formula, case, functional, Hf 6s AO contribution to the excess-electron MO (optimized anion) [%], Hf 5d AO contribution to the excess-electron MO (optimized anion) [%], weight of the relaxed anion's excess-electron orbital outside the span of the occupied free-atom shells [%], root-mean-square radius of the excess electron's orbital at the optimized anion geometry [Å]
gaseous HfF2(NMe2), name: (dimethylamido)difluorohafnium, ωB97M-V//ωB97X-D3(BJ), 52, 39, 6, 2.3
gaseous HfO(OH)2, name: dihydroxooxohafnium, ωB97M-V//ωB97X-D3(BJ), 47, 27, 22, 2.1